Q: What does N12 give for iodine incorporated on the tellurium sublattice (site 3 of 7) in MoSeTe7W3 (P3m1, no. 156) (1 out of 21)?
A: The calculated widest gap near the Fermi level is 0.558 eV and the calculated gap between filled and empty levels is 0.000 eV.

Task: estimate the B3PW91 result for carbon incorporated on the nitrogen sublattice in Cl3La4NS3 (P6_3mc, no. 186) (1 out of 4).
Answer: calculated widest gap near the Fermi level 2.188 eV, net spin moment of the cell 1 μB and largest spin moment on one atom 0.345 μB

Task: estimate the DFT-HSE06 result for a neutral germanium vacancy in GePtTe (P2_13, no. 198) (supercell of 24 atoms).
Answer: calculated widest gap near the Fermi level 0.429 eV and calculated gap between filled and empty levels 0.429 eV

Q: What does r2SCAN+D3(BJ)-ATM give for a neutral indium vacancy in IInTe (C2/m, no. 12) (supercell of 36 atoms)?
A: The calculated widest gap near the Fermi level is 0.727 eV and the calculated gap between filled and empty levels is 0.727 eV.